Calculated properties

Q: What does r2SCAN+rVV10 give for WVO₄ [Cmmm]?
A: The magnetic moment per atom is 0.4 μB per atom.

Task: estimate the mBJ result for GeSi₃ [R3m].
Answer: calculated band gap 1.2 eV

Q: What does GGA-PBE give for a two-dimensional structure of BiSb₅Te₉ (uniaxial Δa/a0 = +2%, with a the shortest lattice vector)?
A: The directionally averaged hole effective mass (harmonic mean) is 0.420 m_0, the elastic strain energy is 2.146 meV atom⁻¹ and the uniaxial membrane stress (negative in compression) is 1.044 N/m.

Task: estimate the PET-OMAD-S (machine-learned potential) result for NiAl₇ [I4/mmm] (under biaxial strain of +1.2% in the (001) plane).
Answer: cell volume per atom 15 A^3/atom